DFT results

At the r2SCAN ΔSCF on r2SCAN+rVV10 geometries level, a surface Zn atom (bonded to 3 O, and to O of the adsorbate; level with the adsorbate-free surface's top heavy atom) beside the adsorbed product of the step MeOH → OMe* + H* (MeOH dissociates at a bond to H) on clean wz-ZnO(10-10) surface (at a coverage of 0.75/nm²) (remark: the product may have lower forms) shows a Zn 2p3/2 chemical shift referenced to the substrate's own Zn 2p3/2 line of 0.60 eV, a Zn 2p3/2 BE shift from the substrate line (initial-state part only) of 0.41 eV and a screening component of the substrate-referenced zinc 2p3/2 binding-energy shift of 0.19 eV.